atomic H adsorbed on Si-terminated NbSi2(10-12) precovered with 3.9 N(CH3)2 per nm², 1.53 nm² cell / rev-vdW-DF2 / shortest bond from adsorbate H to surface Si 1.66 Å / shortest bond from adsorbate H to surface Nb 2.05 Å
amorphous ternary oxide containing gallium and zinc in a mole ratio of 2 to 1, O atom (bonded to 2 Ga and 1 Zn at 1.87 to 2.00 Å), no defects, quench #5 / r2SCAN with semicore states (remark: such values missed their lab check; a learned potential made the glass) / quadrupole coupling C_Q of ¹⁷O 2.81 MHz
fluorinated monoclinic HfO<sub>2</sub>(-111) with a surface F density of 18.3 × 10¹⁴ cm⁻², surface F atom (bonded to 2 Hf; 0.4 Å below the adsorbate-free surface's top heavy atom; one of 2 alike) beside adsorbed atomic O, surface coverage 0.76 nm⁻² / r2SCAN+rVV10 (remark: the surface is metastable, as it has a lower form; a bond of the surface opens) / shortest bond length F-Hf 2.02 Å / longest bond length F-Hf 2.31 Å
Ta [P42/mnm], Ni migration by the interstitial mechanism / PBEsol on r2SCAN geometries (remark: not checked against measurements; a lower path may be missing; activation energies built on it missed their lab check) / migration barrier (along [001]) 1.03 eV / upper bound on the migration barrier (in all three dimensions) 1.06 eV
elementary step Ti(CH<sub>3</sub>)Cl<sub>3</sub>* + H* → TiCl<sub>3</sub>* + CH<sub>4</sub>* on Si/Ti-terminated Ti<sub>5</sub>Si<sub>3</sub>(0001) / rev-vdW-DF2 (remark: this method puts whole depositions too far uphill; the program warned about an electronic state) / reaction energy (each species adsorbed separately) -0.10 eV
bare Au(100) following chlorine adsorption, 11.9 × 10¹⁴ cm⁻² Cl added, reaction 1/2 Cl2(g) → Cl(surface), surface area of 1.34 nm² per cell / r2SCAN+rVV10 (remark: this method missed its lab check; a rebuilt layer, which a real surface needn't reach) / mean reaction energy (from zero up to this coverage) -1.02 eV / mean reaction energy (from 8.9 per nm² up to this coverage) -0.55 eV
non-polar orthorhombic (Pbcn) Hf0.5Zr0.5O2 with Ti on 12.5% of the cation sites, clamped to the polar phase's (001) plane at -2% biaxial strain, in its own lowest orientation, one quasi-random Hf14Zr14Ti4O64 cell / DFT-PBEsol (remark: not checked against measurements) / energy relative to the polar Pca21 film 10.4 meV per formula unit
gaseous BeF, name: beryllium monofluoride / binary-encounter-Bethe (BEB) theory on G0W0 levels//ωB97X-D3(BJ) (remark: not checked against measurements) / total electron-impact ionization cross section at 10 eV 0.106 Å² / total electron-impact ionization cross section at 12 eV 0.346 Å² / total electron-impact ionization cross section at 15 eV 0.644 Å² / total electron-impact ionization cross section at 20 eV 1.26 Å² / total electron-impact ionization cross section at 30 eV 2.15 Å² / total electron-impact ionization cross section at 50 eV 2.87 Å²
RhCl(PF3)2(ads) → RhCl(PF3)(ads) + PF3(ads) on B-covered Rh(211), initial B coverage 11.2 atoms nm⁻², 1.78 nm² cell / rev-vdW-DF2 (remark: this method missed its lab check on clean surfaces' barriers; the surface itself rearranges) / energy of the transition state relative to the gas-phase reactant -4.01 eV
additional N atom in a-Ru<sub>37</sub>Ta<sub>37</sub>N<sub>26</sub>, in one cell, at the most stable site, with nearby atoms Ru 2.00, Ta 2.04, Ta 2.05, Ta 2.06 Å away, without zero-point energy / PBEsol on rescaled r2SCAN geometries (remark: not checked against measurements; a learned potential made the glass) / solution energy at the most stable site (per atom, from N2 gas) -1.43 eV
Be/Zr co-substituted wurtzite GaN with cation-site fractions of 4.17% Be and 4.17% Zr, zero external stress, random alloy modelled by one Ga<sub>44</sub>Be<sub>2</sub>Zr<sub>2</sub>N<sub>48</sub> SQS / r2SCAN+rVV10 / effective coordination number of Ga 4.0 / mean bond length of Ga 1.945 Å / effective coordination number of Be 4.0 / mean bond length of Be 1.823 Å / effective coordination number of Zr 4.0 / mean bond length of Zr 2.054 Å
an extra Br atom in amorphous Ti37Al27C36, mean over cells, most stable site half filled in equilibrium with ideal Br2 gas / RPBE on rescaled r2SCAN geometries (remark: not checked against measurements; a most stable site has a host atom moved to another place, and a lower one may have been missed; a site's energy may be too low, if the glass itself settled; the glass itself settled at a site, which makes this unsure; a learned potential made the glass) / log10 of the gas pressure in bar (25 °C) 21.6 / log10 of the gas pressure in bar (100 °C) 19.1 / log10 of the gas pressure in bar (400 °C) 14.6
an α-In2Se3-type monolayer of In2O3, in a form that is polar, but stacked as AbBaC, on its own relaxed lattice / DFT-r2SCAN (remark: not checked against measurements) / energy relative to the polar form -3.55 meV per 5-atom cell
*MoI<sub>4</sub> → *MoI<sub>3</sub> + *I on Mo(110) predosed with zinc to 14.3 atoms nm⁻², in-plane cell area 1.12 nm² / RPBE//rev-vdW-DF2 / activation barrier from the adsorbed reactant 0.28 eV / energy of the transition state relative to the gas-phase reactant -0.55 eV
rhombohedral Bi<sub>2</sub>Te<sub>3</sub>, substitutional Ge impurity at the Bi site / DFT-HSE06 (remark: spin-orbit coupling matters here, and is left out; a charge may not be stable; this method missed its lab check) / transition level above valence band (+1/-1) 0.05 eV / transition level below conduction band (+1/-1) 0.82 eV
bare Ni(111) substrate, ordered monolayer of the thiol C12H10S (R-SH → RS* + ½ H2, R = biphenyl-4-yl) / optB88-vdW on rev-vdW-DF2 geometries (remark: this kind of calculation missed its lab check) / packing density with the lowest energy per molecule (out of 3.21, 3.85 and 4.81) 3.21 molecules/nm²